Calculated properties

ωB97M-V/C-PCM//B3LYP-D4 with no outer waters gives the reaction [Ni(H$_2$O)$_6$]²⁺ + C$_6$H$_{18}$N$_4$ ⇌ [Ni(C$_6$H$_{18}$N$_4$)(H$_2$O)$_2$]²⁺ + 4 H$_2$O in aqueous solution (ligand, in any protonation state: triethylenetetramine) (remark: the same calculation in ωB97M-V/SMD missed its lab check) a log10 of the binding constant at 25 °C of 32.8.

ωB97M-V/C-PCM//B3LYP-D4 with no outer waters predicts that the aqueous equilibrium [Ce(H2O)8]³⁺ + C2H6O7P2²⁻ ⇌ [Ce(C2H6O7P2)(H2O)6]⁺ + 2 H2O (ligand, in any protonation state: 1-hydroxyethane-1,1-diphosphonate) (remark: the same calculation in ωB97M-V/SMD missed its lab check) has a log10 of the binding constant at 25 °C of 28.2.

ωB97M-V/SMD//B3LYP-D4 with 12 explicit outer waters plus a DLPNO-CCSD(T) correction found without them gives the reaction of [Co(H$_2$O)$_6$]³⁺ with C$_3$H$_3$N$_2$⁻ in water to give [Co(C$_3$H$_4$N$_2$)(OH)(H$_2$O)$_4$]²⁺ and H$_2$O (ligand, in any protonation state: imidazole) (remark: the same calculation in ωB97M-V/SMD missed its lab check; the method's mean absolute error on like measurements is 2.3 log units) a log10 of the binding constant at 25 °C of 25.4.

ωB97M-V/C-PCM//B3LYP-D4 with no outer waters gives [Fe(C$_3$H$_4$N$_2$)(H$_2$O)$_5$]²⁺(aq) + C$_3$H$_4$N$_2$(aq) ⇌ [Fe(C$_3$H$_4$N$_2$)$_2$(H$_2$O)$_4$]²⁺(aq) + H$_2$O (ligand, in any protonation state: imidazole) (remark: the same calculation in ωB97M-V/SMD missed its lab check) a log10 of the binding constant at 25 °C of 2.5.

r2SCAN-D4/SMD//B3LYP-D4 with no outer waters gives the conversion of aqueous [Sc(C$_2$H$_5$NO$_2$)(OH)(H$_2$O)$_4$]²⁺ to [Sc(C$_2$H$_4$NO$_2$)$_2$(H$_2$O)$_3$]⁺ with uptake of one C$_2$H$_4$NO$_2$⁻ and loss of 2 H$_2$O (ligand, in any protonation state: glycinate) (remark: the same calculation in ωB97M-V/SMD missed its lab check; the method's mean absolute error on like measurements is 10.1 log units) a log10 of the binding constant at 25 °C of 10.5.

LC-ωPBE-D3(BJ)/SMD//B3LYP-D4 with no outer waters predicts that the aqueous equilibrium [Au(C2H8N2)(H2O)2]³⁺ + C2H8N2 ⇌ [Au(C2H8N2)2]³⁺ + 2 H2O (ligand, in any protonation state: ethylenediamine) (remark: the same calculation in ωB97M-V/SMD missed its lab check; the method's mean absolute error on like measurements is 10.4 log units) has a log10 of the binding constant at 25 °C of 40.4.

DLPNO-CCSD(T)/CBS//B3LYP-D4 plus ωB97M-V/SMD solvation with no outer waters gives the aqueous equilibrium [Au(C2O4)(H2O)2]⁺ + C2O4²⁻ ⇌ [Au(C2O4)2]⁻ + 2 H2O (ligand, in any protonation state: oxalate) (remark: the same calculation in ωB97M-V/SMD missed its lab check; the method's mean absolute error on like measurements is 9.5 log units) a log10 of the binding constant at 25 °C of 29.0.

ωB97M-V/SMD//B3LYP-D4 with 12 explicit outer waters gives the aqueous complexation [In(C$_3$H$_2$O$_4$)$_2$(H$_2$O)$_2$]⁻ + C$_3$H$_2$O$_4$²⁻ = [In(C$_3$H$_2$O$_4$)$_3$]³⁻ + 2 H$_2$O (ligand, in any protonation state: malonate) (remark: this method missed its lab check; the method's mean absolute error on like measurements is 2.5 log units) a log10 of the binding constant at 25 °C of -1.9 and a standard Gibbs energy of reaction at 25 °C of 10.7 kJ/mol.

ωB97M-V/SMD//B3LYP-D4 with no outer waters gives the conversion of aqueous [Co(H$_2$O)$_6$]²⁺ to [Co(C$_6$H$_{12}$NO$_4$)(H$_2$O)$_2$]⁺ with uptake of one C$_6$H$_{12}$NO$_4$⁻ and loss of 4 H$_2$O (ligand, in any protonation state: bicinate) (remark: this method missed its lab check; the method's mean absolute error on like measurements is 9.3 log units) a log10 of the binding constant at 25 °C of 17.6 and a standard Gibbs energy of reaction at 25 °C of -100.6 kJ/mol.

PBE0-D3(BJ)/SMD//B3LYP-D4 with 12 explicit outer waters predicts that the aqueous equilibrium [Ce(H2O)8]³⁺ + CO3²⁻ ⇌ [Ce(CO3)(H2O)7]⁺ + H2O (ligand, in any protonation state: carbonate) (remark: the same calculation in ωB97M-V/SMD missed its lab check; the method's mean absolute error on like measurements is 3.3 log units) has a log10 of the binding constant at 25 °C of 10.0.

PBE0-D3(BJ)/SMD//B3LYP-D4 with 12 explicit outer waters gives the aqueous equilibrium [Ni(C2H4NO2)2(H2O)2] + C2H4NO2⁻ ⇌ [Ni(C2H4NO2)3]⁻ + 2 H2O (ligand, in any protonation state: glycinate) (remark: the same calculation in ωB97M-V/SMD missed its lab check; the method's mean absolute error on like measurements is 3.3 log units) a log10 of the binding constant at 25 °C of 7.8.

PBE0-D3(BJ)/SMD//B3LYP-D4 with no outer waters predicts that SO$_4$²⁻ binding to [La(H$_2$O)$_9$]³⁺ in water to give [La(SO$_4$)(H$_2$O)$_8$]⁺ with release of H$_2$O (ligand, in any protonation state: sulfate) (remark: the same calculation in ωB97M-V/SMD missed its lab check; the method's mean absolute error on like measurements is 10.0 log units) has a log10 of the binding constant at 25 °C of 9.0.

PBE0-D3(BJ)/SMD//B3LYP-D4 with no outer waters gives the reaction [La(H$_2$PO$_4$)(H$_2$O)$_8$]²⁺ + H$_2$PO$_4$⁻ ⇌ [La(H$_2$PO$_4$)$_2$(H$_2$O)$_7$]⁺ + H$_2$O in aqueous solution (ligand, in any protonation state: phosphate) (remark: the same calculation in ωB97M-V/SMD missed its lab check; the method's mean absolute error on like measurements is 10.0 log units) a log10 of the binding constant at 25 °C of 6.2.

ωB97M-V/SMD//B3LYP-D4 with 12 explicit outer waters gives the reaction [Hg(NH$_2$OH)(H$_2$O)$_5$]²⁺ + NH$_2$OH ⇌ [Hg(NH$_2$OH)$_2$(H$_2$O)$_2$]²⁺ + 3 H$_2$O in aqueous solution (ligand, in any protonation state: hydroxylamine) (remark: this method missed its lab check; the method's mean absolute error on like measurements is 2.5 log units) a log10 of the binding constant at 25 °C of 3.9 and a standard Gibbs energy of reaction at 25 °C of -22.1 kJ/mol.

ωB97M-V/SMD//B3LYP-D4 with no outer waters predicts that the aqueous equilibrium [Pt(C3H4N2)(H2O)3]²⁺ + C3H4N2 ⇌ [Pt(C3H4N2)2(H2O)2]²⁺ + H2O (ligand, in any protonation state: imidazole) (remark: this method missed its lab check; the method's mean absolute error on like measurements is 9.3 log units) has a log10 of the binding constant at 25 °C of 15.0 and a standard Gibbs energy of reaction at 25 °C of -85.4 kJ/mol.

PBE0-D3(BJ)/SMD//B3LYP-D4 with 12 explicit outer waters gives the reaction [Bi(CH$_3$N$_5$)(OH)(H$_2$O)$_4$]²⁺ + CH$_2$N$_5$⁻ ⇌ [Bi(CH$_3$N$_5$)$_2$(OH)$_2$(H$_2$O)$_2$]⁺ + H$_2$O in aqueous solution (ligand, in any protonation state: 5-aminotetrazolate) (remark: the same calculation in ωB97M-V/SMD missed its lab check; the method's mean absolute error on like measurements is 3.3 log units) a log10 of the binding constant at 25 °C of 3.9.

DLPNO-CCSD(T)/CBS//B3LYP-D4 plus ωB97M-V/SMD solvation with no outer waters gives [Sn(C$_2$H$_4$O$_2$)(OH)(H$_2$O)$_2$]⁺(aq) + C$_2$H$_3$O$_2$⁻(aq) ⇌ [Sn(C$_2$H$_3$O$_2$)$_2$(H$_2$O)$_2$](aq) + H$_2$O (ligand, in any protonation state: acetate) (remark: the same calculation in ωB97M-V/SMD missed its lab check; the method's mean absolute error on like measurements is 9.5 log units) a log10 of the binding constant at 25 °C of 10.0.

LC-ωPBE-D3(BJ)/SMD//B3LYP-D4 with no outer waters predicts that the aqueous complexation [In(C$_6$H$_4$O$_2$)$_2$(H$_2$O)$_2$]⁻ + C$_6$H$_4$O$_2$²⁻ = [In(C$_6$H$_4$O$_2$)$_3$]³⁻ + 2 H$_2$O (ligand, in any protonation state: catecholate) (remark: the same calculation in ωB97M-V/SMD missed its lab check; the method's mean absolute error on like measurements is 10.4 log units) has a log10 of the binding constant at 25 °C of 20.4.

DLPNO-CCSD(T)/CBS//B3LYP-D4 plus ωB97M-V/SMD solvation with no outer waters gives the aqueous equilibrium [Ge(H2O)4]²⁺ + C6H4O2²⁻ ⇌ [Ge(C6H4O2)(H2O)] + 3 H2O (ligand, in any protonation state: catecholate) (remark: the same calculation in ωB97M-V/SMD missed its lab check; the method's mean absolute error on like measurements is 9.5 log units) a log10 of the binding constant at 25 °C of 54.7.

LC-ωPBE-D3(BJ)/SMD//B3LYP-D4 with no outer waters gives the reaction [VO(H$_2$O)$_5$]²⁺ + C$_2$H$_3$O$_2$⁻ ⇌ [VO(C$_2$H$_3$O$_2$)(H$_2$O)$_4$]⁺ + H$_2$O in aqueous solution (ligand, in any protonation state: acetate) (remark: the same calculation in ωB97M-V/SMD missed its lab check; the method's mean absolute error on like measurements is 10.4 log units) a log10 of the binding constant at 25 °C of 12.3.

ωB97M-V/SMD//B3LYP-D4 with 12 explicit outer waters plus a DLPNO-CCSD(T) correction found without them predicts that the aqueous equilibrium [Sc(H2O)7]³⁺ + Cl⁻ ⇌ [ScCl(H2O)5]²⁺ + 2 H2O (remark: the same calculation in ωB97M-V/SMD missed its lab check; the method's mean absolute error on like measurements is 2.3 log units) has a log10 of the binding constant at 25 °C of -0.4.

ωB97M-V/C-PCM//B3LYP-D4 with no outer waters predicts that [Ru(H$_2$PO$_4$)$_2$(H$_2$O)$_4$]⁺(aq) + H$_2$PO$_4$⁻(aq) ⇌ [Ru(H$_2$PO$_4$)$_3$(H$_2$O)$_3$](aq) + H$_2$O (ligand, in any protonation state: phosphate) (remark: the same calculation in ωB97M-V/SMD missed its lab check) has a log10 of the binding constant at 25 °C of 11.7.

r2SCAN-D4/SMD//B3LYP-D4 with no outer waters predicts that the conversion of aqueous [Zn(H$_2$O)$_6$]²⁺ to [Zn(C$_6$H$_{12}$NO$_4$)(H$_2$O)$_2$]⁺ with uptake of one C$_6$H$_{12}$NO$_4$⁻ and loss of 4 H$_2$O (ligand, in any protonation state: bicinate) (remark: the same calculation in ωB97M-V/SMD missed its lab check; the method's mean absolute error on like measurements is 10.1 log units) has a log10 of the binding constant at 25 °C of 15.7.

PBE0-D3(BJ)/SMD//B3LYP-D4 with no outer waters predicts that the aqueous equilibrium [Co(H2O)6]²⁺ + C4H5NO4²⁻ ⇌ [Co(C4H5NO4)(H2O)3] + 3 H2O (ligand, in any protonation state: L-aspartate) (remark: the same calculation in ωB97M-V/SMD missed its lab check; the method's mean absolute error on like measurements is 10.0 log units) has a log10 of the binding constant at 25 °C of 21.0.

LC-ωPBE-D3(BJ)/SMD//B3LYP-D4 with no outer waters gives the reaction [Au(CH$_3$N$_5$)(OH)(H$_2$O)$_2$]²⁺ + CH$_2$N$_5$⁻ ⇌ [Au(CH$_3$N$_5$)$_2$(OH)$_2$]⁺ + H$_2$O in aqueous solution (ligand, in any protonation state: 5-aminotetrazolate) (remark: the same calculation in ωB97M-V/SMD missed its lab check; the method's mean absolute error on like measurements is 10.4 log units) a log10 of the binding constant at 25 °C of 27.0.

r2SCAN-D4/SMD//B3LYP-D4 with no outer waters predicts that the aqueous equilibrium [VO(H2O)5]²⁺ + NO3⁻ ⇌ [VO(NO3)(H2O)4]⁺ + H2O (ligand, in any protonation state: nitrate) (remark: the same calculation in ωB97M-V/SMD missed its lab check; the method's mean absolute error on like measurements is 10.1 log units) has a log10 of the binding constant at 25 °C of 4.2.

ωB97M-V/SMD//B3LYP-D4 with 12 explicit outer waters gives [Ce(H$_2$O)$_8$]³⁺(aq) + C$_5$HF$_6$O$_2$⁻(aq) ⇌ [Ce(C$_5$HF$_6$O$_2$)(H$_2$O)$_6$]²⁺(aq) + 2 H$_2$O (ligand, in any protonation state: hexafluoroacetylacetonate) (remark: this method missed its lab check; the method's mean absolute error on like measurements is 2.5 log units) a log10 of the binding constant at 25 °C of 6.5 and a standard Gibbs energy of reaction at 25 °C of -37.3 kJ/mol.

r2SCAN-D4/SMD//B3LYP-D4 with 12 explicit outer waters gives the ligand exchange [Ba(H$_2$O)$_9$]²⁺ + C$_2$H$_6$O$_7$P$_2$²⁻ ⇄ [Ba(C$_2$H$_6$O$_7$P$_2$)(H$_2$O)$_7$]⁰ + 2 H$_2$O in aqueous medium (ligand, in any protonation state: 1-hydroxyethane-1,1-diphosphonate) (remark: the same calculation in ωB97M-V/SMD missed its lab check; the method's mean absolute error on like measurements is 2.9 log units) a log10 of the binding constant at 25 °C of 2.7.

ωB97M-V/SMD//B3LYP-D4 with 12 explicit outer waters predicts that [Pd(C$_2$H$_3$N$_3$)(H$_2$O)$_3$]²⁺(aq) + C$_2$H$_3$N$_3$(aq) ⇌ [Pd(C$_2$H$_3$N$_3$)$_2$(H$_2$O)$_2$]²⁺(aq) + H$_2$O (ligand, in any protonation state: 1,2,4-triazole) (remark: this method missed its lab check; the method's mean absolute error on like measurements is 2.5 log units) has a log10 of the binding constant at 25 °C of 9.5 and a standard Gibbs energy of reaction at 25 °C of -54.1 kJ/mol.

LC-ωPBE-D3(BJ)/SMD//B3LYP-D4 with no outer waters predicts that the aqueous equilibrium [Mn(NO3)(H2O)5]⁺ + NO3⁻ ⇌ [Mn(NO3)2(H2O)4] + H2O (ligand, in any protonation state: nitrate) (remark: the same calculation in ωB97M-V/SMD missed its lab check; the method's mean absolute error on like measurements is 10.4 log units) has a log10 of the binding constant at 25 °C of 0.3.

ωB97M-V/C-PCM//B3LYP-D4 with no outer waters predicts that the aqueous equilibrium [Ce(C6H4O2)(H2O)7]⁺ + C6H4O2²⁻ ⇌ [Ce(C6H4O2)2(H2O)4]⁻ + 3 H2O (ligand, in any protonation state: catecholate) (remark: the same calculation in ωB97M-V/SMD missed its lab check) has a log10 of the binding constant at 25 °C of 26.1.

ωB97M-V/C-PCM//B3LYP-D4 with no outer waters gives [In(C$_2$H$_3$O$_2$)$_2$(H$_2$O)$_4$]⁺(aq) + C$_2$H$_3$O$_2$⁻(aq) ⇌ [In(C$_2$H$_3$O$_2$)$_3$(H$_2$O)$_3$](aq) + H$_2$O (ligand, in any protonation state: acetate) (remark: the same calculation in ωB97M-V/SMD missed its lab check) a log10 of the binding constant at 25 °C of 15.2.